Calculated properties

| formula | space group | functional | volume [Å^3/atom] |
|---|---|---|---|
| La₂Co₁₇ | R3̄m | r2SCAN | 13.2 |